Within PBEsol+DMFT, Nb4W2CoNi (R-3m, No. 166) (-1% (0001) biaxial strain) is found to have a largest instantaneous moment of a d shell of 1.734 μB.
Within SCAN+rVV10, Ta2Mo2S7Te (P3m1, No. 156) is found to have a calculated band gap of 0.00 eV.
Within optB88-vdW, MoSi2-type Cr2Al (pressurized to 2 GPa) is found to have a density of states within about 0.2 eV of the Fermi level of 0.849 states/eV per atom and a mean Fermi velocity of 2.770 10⁵ m/s.
CsLaIn2Cl6 (R3, No. 146) was studied in AM05, where its formation energy equals -1.74 eV per atom.